Computed values

HgAg₂GeS₄ (I4̄2m, #121) by PET-OMAD-S (machine-learned potential) => G_Hill 16.65 GPa, E_VRH 45.93 GPa, elastic stiffness constant C11 75.17 GPa, elastic stiffness constant C12 55.97 GPa, elastic stiffness constant C13 56.91 GPa, elastic stiffness constant C33 80.73 GPa
ScPt2In (Cmcm) by DFT (PBEsol) => formation energy per atom -0.92 eV per atom
iron monosulfide (P6₃/mmc, #194) by PET-OMat-S (machine-learned potential) (remark: without LO-TO splitting) => highest phonon wavenumber at q = 0 (without LO–TO splitting) 297 cm-1
elemental iron (Fm3̄m, #225), under an applied pressure of 2.5 GPa by DFT-LDA (remark: doubtful) => elastic stiffness constant C44 283.5 GPa, polycrystalline Poisson's ratio ν (Hill average) 0.260, vL (polycrystal) 8.031 km s⁻¹, transverse elastic wave velocity in the polycrystal 4.572 km s⁻¹, Debye temperature from elastic wave velocities 713.0 K; vs experiment: Fe (856-layer polytype, Im-3m) at ambient pressure: Debye temperature = 455 K (calorimetric, from temperature where cv = 2.856R); Fe (Im-3m) at ambient pressure: Poisson's ratio = 0.28 (welded), longitudinal speed of sound = 5920 m/s, or 5.92 km/s (acoustic wave velocities); Fe (cubic) at ambient pressure: transverse speed of sound = 3.23 km/s (0 K)
GaMn (Cmcm, #63) by PET-OMat-S (machine-learned potential) => lowest q = 0 optical phonon frequency ν_opt (minus sign if imaginary) 50.37 cm-1
Ga₅As₄Sb (Imm2, #44) by PBEsol0 => calculated Eg (direct) 1.390 eV
Cd8S6SeTe (R3m) by r2SCAN meta-GGA => unit cell dimension a 4.236 angstrom, cell length c 83.15 angstrom, density ρ 5.006 g/cm³, average nearest-neighbor distance 2.573 angstrom
W2PtRu (Amm2) by DFT (PBEsol) => compression modulus 324 GPa
In₃AlP₄ (Pm3̄m, #221) by PET-OMat-S (machine-learned potential) => lowest q = 0 optical phonon frequency ν_opt (minus sign if imaginary) -82.78 cm-1
OsYNaH₆ (F4̄3m, #216) by PBEsol+D3(BJ) (remark: without LO-TO splitting) => highest phonon wavenumber at q = 0 (without LO–TO splitting) 1967 cm-1
HfTi4S4Se6 (P3m1) by r2SCAN+D3(BJ) => atomic volume 21.4 Å³/atom
AsTeF (P6₃mc, #186) by DFT (PBEsol) (remark: doubtful: two programs disagree under PBEsol) => total (electronic + ionic) dielectric constant 135.6
Al₂In₂PAs₃ (R3m, #160), [11̄00]–[112̄0] shear strain: +1.12% by PET-OMat-S+D3(BJ) (machine-learned potential) => lowest q = 0 optical phonon frequency ν_opt (minus sign if imaginary) 38.44 cm-1
AuNiTa₂ (P4mm, #99) by r2SCAN meta-GGA => ρλ figure of merit for basal-plane transport 13.35 10⁻¹⁶ Ω m², ρ0λ along c 27.30 10⁻¹⁶ Ω m²
GaAl2P3 (Imm2), +1% biaxial strain in the (001) plane by HSE06 hybrid DFT => calculated Eg (direct) 2.644 eV
InPtZr (F4̄3m, #216) by DFT (PBEsol) => lowest q = 0 optical phonon frequency ν_opt (minus sign if imaginary) 143.3 cm-1, mean coefficient of linear thermal expansion at T = 300 K 7.880 ×10⁻⁶ K⁻¹, Grüneisen constant γ at 300 K 1.635